Computed values

Stillinger-Weber (force field) run on Zn3HgTeS3 (Cm) finished: bulk modulus = 78 GPa
hybrid DFT (HSE06) run on LuKO2 (R-3m) finished: lowest optical phonon at the zone centre (negative if imaginary) = 100.5 cm⁻¹
hybrid DFT (HSE06) run on PdV6Sb (Pm-3) (remark: doubtful: it includes the strain energy of another functional's geometry) finished: formation energy = -0.20 eV per atom
SevenNet-l3i5 (machine-learned potential) run on B4N2PAs (R3m), +1.6% uniaxial deformation along [11-20] finished: volume = 8.7 Å³ per atom